Task: estimate the r2SCAN+rVV10 result for Hf₀.₅Zr₀.₅O₂:Y (Pca2₁, 12.5% cation-site substitution, 3.12% of O sites vacant for charge balance) (stress-free, one quasi-random Hf14Zr14Y4O62 cell, lowest unconstrained path found for polarization reversal in 32 formula units).
Answer: volume per cation site (at the transition state) 34.40 Å³ and computed band gap (at the transition state) 4.3 eV

Q: What does r2SCAN+rVV10 give for (Sc, Ta)-codoped t-ZrO₂ (P42/nmc) with dopants on 12.5% and 12.5% of cation sites, respectively (stress-free, one quasi-random Zr24Sc4Ta4O64 cell)?
A: The volume per cation site is 33.34 Å³.

Q: What does r2SCAN+rVV10 give for wurtzite-structure AlN with 6.25% cation-site occupancy by silicon and 2.08% charge-compensating metal-site vacancies ((0001) film at 0% biaxial strain, one quasi-random Al44Si3N48 cell)?
A: The volume per cation site is 20.59 Å³, the c/a ratio is 1.604, the mean internal parameter u is 0.3816 and the mean in-plane stress (positive if tensile) is 0.0 GPa.

Q: What does r2SCAN+rVV10 give for P42/nmc tetragonal ZrO₂, Co on 3.12% of cation sites, compensating O vacancies on 1.56% of O sites (stress-free, one quasi-random Zr31CoO63 cell)?
A: The volume per cation site is 33.46 Å³ and the net spin moment of the cell (from a start with parallel spins) is 3 μB.

Task: estimate the r2SCAN+rVV10 result for monoclinic (P21/c) Hf0.5Zr0.5O2 with La on 6.25% of the cation sites and compensating vacancies on 1.56% of the O sites (clamped to the polar phase's (111) plane at +3% biaxial strain, in its own lowest orientation, one quasi-random Hf15Zr15La2O63 cell).
Answer: volume per cation site 34.65 Å³ and mean in-plane stress (positive if tensile) 1.0 GPa

Task: estimate the r2SCAN+rVV10 result for non-polar orthorhombic Hf₀.₅Zr₀.₅O₂ (space group Pbcn) doped with 6.25 cat.% Ce (clamped to the polar phase's (001) plane at -2% biaxial strain, in its own lowest orientation, one quasi-random Hf15Zr15Ce2O64 cell).
Answer: volume per cation site 36.59 Å³ and mean in-plane stress (positive if tensile) -3.0 GPa

Q: What does r2SCAN+rVV10 give for wurtzite AlN with Zn on 8.33% of the cation sites and Zr on 8.33% of the cation sites ((0001) film at +3% biaxial strain, one quasi-random Al40Zn4Zr4N48 cell)?
A: The volume per cation site is 22.51 Å³, the c/a ratio is 1.501, the mean internal parameter u is 0.3960 and the mean in-plane stress (positive if tensile) is 11.1 GPa.

Task: estimate the r2SCAN+rVV10 result for ZrO₂:Y (Pca2₁, 6.25% cation-site substitution, 1.56% of O sites vacant for charge balance) ((111) film at 0% biaxial strain, one quasi-random Zr30Y2O63 cell, lowest unconstrained path found for polarization reversal in 32 formula units).
Answer: volume per cation site (at the transition state) 34.21 Å³ and computed band gap (at the transition state) 4.1 eV

Task: estimate the r2SCAN+rVV10 result for cerium-doped HfO₂ in the polar Pca2_1 phase, Ce on 6.25% of cation sites ((111) film at -2% biaxial strain, one quasi-random Hf30Ce2O64 cell, uniform polarization reversal with the polar and spacer layers swapping roles).
Answer: volume per cation site (at the transition state) 33.63 Å³ and computed band gap (at the transition state) 2.6 eV

Q: What does r2SCAN+rVV10 give for Hf₀.₅Zr₀.₅O₂:Ga (Pca2₁, 12.5% cation-site substitution, 3.12% of O sites vacant for charge balance) (stress-free, one quasi-random Hf14Zr14Ga4O62 cell)?
A: The volume per cation site is 33.32 Å³ and the mean polar displacement of the anions from their fluorite sites is 0.197 Å.

Q: What does r2SCAN+rVV10 give for wurtzite-structure AlN with 33.3% of its cation sites occupied by Gd ((0001) film at 0% biaxial strain, one quasi-random Al32Gd16N48 cell)?
A: The volume per cation site is 25.44 Å³, the c/a ratio is 1.563, the mean internal parameter u is 0.3894 and the mean in-plane stress (positive if tensile) is 0.0 GPa.

Task: estimate the r2SCAN+rVV10 result for wurtzite-structure AlN with 33.3% of its cation sites occupied by Lu (stress-free, one quasi-random Al32Lu16N48 cell, uniform polarization reversal through the layered hexagonal structure).
Answer: volume per cation site (at the transition state) 23.32 Å³, c/a ratio (at the transition state) 1.277 and computed band gap (at the transition state) 1.9 eV

Q: What does r2SCAN+rVV10 give for polar orthorhombic (Pca21) ZrO2 with Nb on 12.5% of the cation sites and compensating vacancies on 3.12% of the cation sites (stress-free, one quasi-random Zr27Nb4O64 cell, uniform polarization reversal through the tetragonal structure) (remark: the tetragonal structure is distorted)?
A: The volume per cation site (at the transition state) is 33.86 Å³ and the computed band gap (at the transition state) is 3.4 eV.

Task: estimate the r2SCAN+rVV10 result for wurtzite-structure Ga₀.₇₅Sc₀.₂₅N with 12.5% of its cation sites occupied by In (stress-free, one quasi-random Ga30Sc12In6N48 cell, uniform polarization reversal through the layered hexagonal structure).
Answer: volume per cation site (at the transition state) 24.02 Å³, c/a ratio (at the transition state) 1.336 and computed band gap (at the transition state) 1.8 eV

Task: estimate the r2SCAN+rVV10 result for cerium-doped ZrO₂ in the polar Pca2_1 phase, Ce on 6.25% of cation sites ((111) film at -2% biaxial strain, one quasi-random Zr30Ce2O64 cell, uniform polarization reversal with oxygen crossing the cation planes, through Pbcm).
Answer: volume per cation site (at the transition state) 33.02 Å³ and computed band gap (at the transition state) 2.5 eV

Task: estimate the r2SCAN+rVV10 result for Hf₀.₅Zr₀.₅O₂:(Al,F) in the polar Pca2₁ phase, 12.5% cation-site Al and 6.25% anion-site F (stress-free, one quasi-random Hf14Zr14Al4O60F4 cell, lowest unconstrained path found for polarization reversal in 32 formula units) (remark: a more distorted form of the stress-free polar phase is lower).
Answer: volume per cation site (at the transition state) 33.34 Å³ and computed band gap (at the transition state) 4.5 eV